First-principles data

* Hf2ZnN [R-3m, #166], +1.2% (0001) biaxial strain: r2SCAN meta-GGA lattice strain perpendicular to the (0001) planes -0.978 %
* RbK5P2 [P3m1, #156], -0.75% (0001) biaxial strain: HSE06 hybrid DFT lattice strain perpendicular to the (0001) planes 0.283 %
* BaCN2 [R-3m, #166], +1% (0001) biaxial strain: HSE06 hybrid DFT lattice strain perpendicular to the (0001) planes -0.787 %
* EuGe2-type BaSi2, -1.5% (0001) biaxial strain: r2SCAN meta-GGA lattice strain perpendicular to the (0001) planes 1.047 %
* NaLi2BiBr6 [R-3, #148], +2.25% (0001) biaxial strain: r2SCAN meta-GGA lattice strain perpendicular to the (0001) planes -2.003 %
* Mg2Cd3S5 [R3m, #160], +0.75% (0001) biaxial strain: r2SCAN meta-GGA lattice strain perpendicular to the (0001) planes -0.636 %
* RaSrBr4 [R-3m], +1% biaxial strain in the (0001) plane: r2SCAN meta-GGA lattice strain perpendicular to the (0001) planes -1.193 %
* InGa2AsSb2 [P3m1, #156], -1.2% (0001) biaxial strain: r2SCAN meta-GGA lattice strain perpendicular to the (0001) planes 0.607 %
* In2Al2PSb3 [R3m, #160], -2% (0001) biaxial strain: r2SCAN meta-GGA lattice strain perpendicular to the (0001) planes 1.106 %
* Zr2S2SeTe [P3m1, #156], +0.5% (0001) biaxial strain: r2SCAN+D3(BJ) lattice strain perpendicular to the (0001) planes -0.280 %
* EuOH [R-3m, #166], -1.5% (0001) biaxial strain: GGA-PBEsol lattice strain perpendicular to the (0001) planes 1.053 %
* Bi3AsSe6 [R3m], +2% biaxial strain in the (0001) plane: r2SCAN+D3(BJ) lattice strain perpendicular to the (0001) planes -2.185 %
* Ba3SrTa2O9 [P-3m1, #164], -1% (0001) biaxial strain: r2SCAN meta-GGA lattice strain perpendicular to the (0001) planes 1.281 %
* Mg2ZnAs2 [P3m1, #156], -0.75% (0001) biaxial strain: r2SCAN meta-GGA lattice strain perpendicular to the (0001) planes 0.433 %
* MgZrN2 [R-3m, #166], -2% (0001) biaxial strain: r2SCAN meta-GGA lattice strain perpendicular to the (0001) planes 0.750 %
* rhombohedral LaAlO3 [R-3c], -3% biaxial strain in the (0001) plane: r2SCAN meta-GGA lattice strain perpendicular to the (0001) planes 1.415 %
* CaMg5P4 [P-3m1, #164], +1.6% (0001) biaxial strain: r2SCAN meta-GGA lattice strain perpendicular to the (0001) planes -0.878 %
* GeSi5C5Sn [P3m1], +1.6% biaxial strain in the (0001) plane: r2SCAN meta-GGA lattice strain perpendicular to the (0001) planes -0.643 %
* InAl3N4 [P3m1, #156], +1.6% (0001) biaxial strain: r2SCAN meta-GGA lattice strain perpendicular to the (0001) planes -0.901 %
* SrMg2N2 [P-3m1], +1% biaxial strain in the (0001) plane: r2SCAN meta-GGA lattice strain perpendicular to the (0001) planes -0.524 %
* AlB5N6 [P3m1, #156], +0.75% (0001) biaxial strain: r2SCAN meta-GGA lattice strain perpendicular to the (0001) planes -0.126 %
* Cs3Bi2Br9 [P-3m1, #164], +1.5% (0001) biaxial strain: HSE06 hybrid DFT lattice strain perpendicular to the (0001) planes -1.056 %
* CdHOBr [P63mc, #186], +4.5% (0001) biaxial strain: r2SCAN meta-GGA lattice strain perpendicular to the (0001) planes -5.895 %
* BaMgOPo [P63mc, #186], +3% (0001) biaxial strain: HSE06 hybrid DFT lattice strain perpendicular to the (0001) planes -2.010 %
* Ge5SSe2Te2 [R3m, #160], -1% (0001) biaxial strain: r2SCAN meta-GGA lattice strain perpendicular to the (0001) planes 1.731 %
* ZrPtSSe3 [P3m1, #156], +0.75% (0001) biaxial strain: r2SCAN+D3(BJ) lattice strain perpendicular to the (0001) planes -0.643 %
* GaAl4N2As3 [R3m, #160], -0.75% (0001) biaxial strain: r2SCAN meta-GGA lattice strain perpendicular to the (0001) planes 0.334 %
* Ge4C [R3m, #160], +3% (0001) biaxial strain: r2SCAN meta-GGA lattice strain perpendicular to the (0001) planes -0.960 %
* Fe2P-type Pd2Ge, +3% (0001) biaxial strain: r2SCAN meta-GGA lattice strain perpendicular to the (0001) planes -5.465 %
* YTlSe2 [P63/mmc, #194], -2% (0001) biaxial strain: r2SCAN meta-GGA lattice strain perpendicular to the (0001) planes 1.372 %
* rhombohedral graphite (C), -1.2% (0001) biaxial strain: r2SCAN+rVV10 lattice strain perpendicular to the (0001) planes -0.325 %
* In4Al2AsSb5 [P3m1, #156], +1% (0001) biaxial strain: r2SCAN meta-GGA lattice strain perpendicular to the (0001) planes -0.578 %